Simulation summary

| Crystal | System | Theory | Remark | Result |
|---|---|---|---|---|
| the gas-phase ion-pair formation e⁻ + TiCp(NH2)2 → Ti(NH2)2⁺ + Cp⁻ + e⁻ | - | CCSD(T)//ωB97X-D3(BJ) | not checked against measurements | thermochemical reaction threshold ΔE(0 K) 9.08 eV |
| amorphous In-Ga-Zn oxide (In:Ga:Zn = 2:1:2) | O atom (bonded to 3 In and 1 Zn; 3.22 Å from the defect) at an O vacancy (charge +2; the missing O was bonded to 2 In, 1 Ga and 1 Zn; nearest metals Ga at 1.6 Å, Zn at 1.9 Å, In at 2.5 Å, In at 2.7 Å and In at 3.3 Å) | DFT (r2SCAN) | not checked against measurements; a learned potential made the glass; includes a lasting rearrangement of the glass; without the cell's charged background, about 0.2 eV higher per unit of positive charge; with the core hole its sign may differ | O 1s BE shift (initial state only) vs. mean O BE of the defect-free film 0.65 eV; initial-state oxygen 1s core-electron binding energy minus that of the same atom without the defect 0.18 eV |
| silicon nitride wet-etch step in which H2O cleaves the Si-N bond of the model cluster Si(OH)₃-NHSiH₃ in aqueous solution | 2 further explicit waters, in pure water, associative path | DLPNO-CCSD(T)/CBS//B3LYP-D4 plus ωB97M-V/SMD solvation | this method missed its lab check; ωB97M-V's Si-N barriers are far below those from measured etch rates | free energy of activation ΔG_act (25 °C, max. rise from reactants or any prior minimum) 103.8 kJ/mol; common logarithm of the transition-state theory (TST) rate per bond per second in pure water at 25 °C -5.4 |
| the reaction Ru(C2H5)Cp(CO)2* → Ru(CH3CH)Cp(CO)2* + H* on Ru(10-15) precovered with 4.1 C2H5 per nm² | 1.69 nm² cell | harmonic transition-state theory on rev-vdW-DF2 | this method missed its lab check on clean surfaces' barriers; may be too fast, as any rise to the separated fragments isn't counted | log10 of the rate constant of the forward reaction in s⁻¹ at 200 °C 13.0; log10 of the rate constant of the forward reaction in s⁻¹ at 300 °C 13.1; log10 of the rate constant of the forward reaction in s⁻¹ at 400 °C 13.1 |
| wurtzite aluminum nitride | Zr-Mg pair (Zr_{Al}–Mg_{Al}), charge -1, spin 1/2, about Cs symmetry, nucleus: Zr with 5 N at 1.99 to 2.73 Å, part of the defect and with the most spin | PBEsol on HSE06 geometries | hardly checked against measurements for such a metal; much of the isotropic part may be the PAW potential's error; the isotropic part is numerically unsure by about 3 MHz; the orbital term is left out, and may be large; the isotropic part lacks core polarization | isotropic component of the ⁹¹Zr hyperfine tensor 70.0 MHz |
| the reaction Al(Me-amd)I* → AlI* + Me-amd* on Al-terminated NiAl(100) | Me-amd: N,N'-dimethylacetamidinate | harmonic transition-state theory on rev-vdW-DF2 | this method missed its lab check on barriers; a lower minimum than the products' lies just after the saddle | log10(k_rev/s⁻¹) at 300 °C, per site at unit coverages 6.3 |
| Si vacancy with added H near the interface of nitrided SiO2 on 4H-SiC(11-20) | 2.2 Å into the 4H-SiC from interface 1 | hybrid DFT (HSE06) | one site in one model; the defect moves or rebonds away from this site; includes a wider rearrangement of the stack; not checked against measurements | Eb (positive = bound) vs. H_i at 6.8 Å depth in 4H-SiC, EF = (EV + EC)/2 of 4H-SiC 3.30 eV |
| amorphous HfO2 with 6.7 F per nm² | surface Hf atom (bonded to 4 O and 2 F, and to O of the adsorbate; 3.3 Å below the adsorbate-free surface's top heavy atom) beside intact adsorbed H2O2, coverage 0.84 per nm² | HSE06 ΔSCF on r2SCAN+rVV10 geometries | its lab check passed, but had no case like this; one small patch, and a learned potential made the glass; the surface is metastable, as it has a lower form; its calibration, in a metal, may not carry over; a bond of the surface opens; less sure for a transition metal in a compound | Hf 4f7/2 core-level binding energy (CLBE, from the surface's pre-adsorption vacuum level, aligned to one measured peak) 22.75 eV |